## CsVO3 (caesium metavanadate) (Pbcm), holes
r2SCAN + SOC results
remark: The holes are so heavy that they may hop rather than move in bands, which the calculation assumes
absolute Seebeck coefficient S(T = 900 K) at doping level N = 1e+18 cm⁻³: 873 μV K⁻¹
absolute Seebeck coefficient S(T = 900 K) at doping level N = 1e+19 cm⁻³: 675 μV K⁻¹
absolute Seebeck coefficient S(T = 900 K) at doping level N = 1e+20 cm⁻³: 476 μV K⁻¹
absolute Seebeck coefficient S(T = 900 K) at doping level N = 1e+21 cm⁻³: 276 μV K⁻¹